{"compound": "Au5Cu4Pd", "space_group": "No. 65", "method": "SevenNet-0 (machine-learned potential)", "Debye temperature from elastic constants [K]": 174.7}
{"compound": "As5PSc6", "space_group": "No. 12", "method": "GGA-PBEsol", "Debye temperature from elastic constants [K]": 427.8}
{"compound": "AgAlGaLiS4", "space_group": "No. 82", "method": "PET-OMAD-S+D3(BJ) (machine-learned potential)", "Debye temperature from elastic constants [K]": 294.7}
{"compound": "Al4STe3", "space_group": "No. 221", "method": "PET-OMat-S (machine-learned potential)", "Debye temperature from elastic constants [K]": 268.6}
{"compound": "Bi2Ir", "space_group": "No. 12", "method": "r²SCAN", "Debye temperature from elastic constants [K]": 120.3}
{"compound": "AgAl4Co6Rh5", "space_group": "No. 8", "method": "PET-OMat-S (machine-learned potential)", "Debye temperature from elastic constants [K]": 397.4}
{"compound": "CdMgTe2", "space_group": "No. 8", "method": "GGA-PBEsol", "Debye temperature from elastic constants [K]": 168.4}
{"compound": "Cd5STe2Se2", "space_group": "C2/m", "method": "MACE-MPA-0 (machine-learned potential)", "Debye temperature from elastic constants [K]": 201.7}
{"compound": "Pd2AuCu2", "space_group": "Cmcm", "method": "SevenNet-0 (machine-learned potential)", "Debye temperature from elastic constants [K]": 201.4}
{"compound": "C3Ge2Si3", "space_group": "No. 5", "method": "GFN1-xTB (tight binding)", "Debye temperature from elastic constants [K]": 629.6}
{"compound": "C2KRb", "space_group": "No. 62", "method": "GGA-PBEsol", "Debye temperature from elastic constants [K]": 215.6}
{"compound": "CoCrMn7", "space_group": "No. 42", "method": "MEAM (force field)", "Debye temperature from elastic constants [K]": 348.0}
{"compound": "CdBe2HgTe4", "space_group": "I-42m", "method": "PET-MAD-S 1.6 (machine-learned potential)", "Debye temperature from elastic constants [K]": 214.2}
{"compound": "CoGeRuTi", "space_group": "No. 216", "method": "GGA-PBEsol", "Debye temperature from elastic constants [K]": 393.3}
{"compound": "RuRhCr2P4", "space_group": "Pm", "method": "MACE-MPA-0 (machine-learned potential)", "remark": "not the ground state", "Debye temperature from elastic constants [K]": 501.1}
{"compound": "Au2Cu8Si", "space_group": "C2/m", "method": "GGA-PBEsol", "Debye temperature from elastic constants [K]": 272.2}
{"compound": "GeIr2Pb", "space_group": "No. 26", "method": "PET-OMAD-S (machine-learned potential)", "Debye temperature from elastic constants [K]": 225.5}
{"compound": "Mo6VW5", "space_group": "No. 71", "method": "GGA-PBEsol", "Debye temperature from elastic constants [K]": 418.7}
{"compound": "As3Be2Ge2P", "space_group": "No. 5", "method": "GAM", "Debye temperature from elastic constants [K]": 431.6}
{"compound": "Au2Cu2PdZn2", "space_group": "No. 12", "method": "GGA-PBEsol", "Debye temperature from elastic constants [K]": 229.1}
{"compound": "BGa2N2P", "space_group": "No. 44", "method": "GGA-PBEsol", "Debye temperature from elastic constants [K]": 685.0}
{"compound": "ZrPt4Pd", "space_group": "Cmcm", "method": "GGA-PBEsol", "Debye temperature from elastic constants [K]": 313.6}
{"compound": "BiLaTe2Y2", "space_group": "No. 12", "method": "PET-OMAD-S (machine-learned potential)", "Debye temperature from elastic constants [K]": 187.5}
{"compound": "Sc3RuCoAl3Ga", "space_group": "P-6", "method": "MACE-MPA-0 (machine-learned potential)", "Debye temperature from elastic constants [K]": 442.5}